Simulation summary

Calculations on orthorhombic ZnZr2HfO (space group Cmc2_1, orthorhombic) with r²SCAN yield a Hf–neighbour distance averaged over the 2 closest atoms of 2.245 Å. With PBEsol, we obtain for orthorhombic VZr2Hf4Sb2 (space group Amm2, orthorhombic) a Hf–neighbour distance averaged over the 2 closest atoms of 2.893 Å.